Within DFT-r2SCAN, triclinic H$_{3}$O$_{6}$P$_{2}$Rb (space group P$\bar{1}$, #2) is found to have a C11 of 41.2 GPa, a C12 of 11.9 GPa, a C13 of 16.2 GPa, a C22 of 37.1 GPa, a C23 of 14.3 GPa and a C33 of 30.1 GPa.

orthorhombic Ce$_{2}$O$_{9}$P$_{2}$ (space group Cmce, #64) was studied in DFT-r2SCAN, where its m*$_{h}$,b equals 2.9 m_e, its a-axis hole effective mass equals 7.5 m_e and its hole mass parallel to the c-axis equals 12 m_e.

Within r2SCAN+rVV10, trigonal Au$_{2}$GdKSb$_{2}$ (space group P$\bar{3}$m1, #164) is found to have a net magnetization of 1.19 Bohr magnetons per atom.

triclinic Mg$_{3}$N$_{6}$Ti$_{2}$V (space group P$\bar{1}$, #2) was studied in DFT-r2SCAN, where its B/G equals 1.20, its longitudinal wave speed c$_{L}$ equals 9.55 km s⁻¹, its transverse acoustic velocity equals 6.00 km s⁻¹, its mean sound speed equals 6.61 km s⁻¹, its Debye temperature equals 923 K and its minimum phonon thermal conductivity equals 2.6 W m⁻¹ K⁻¹.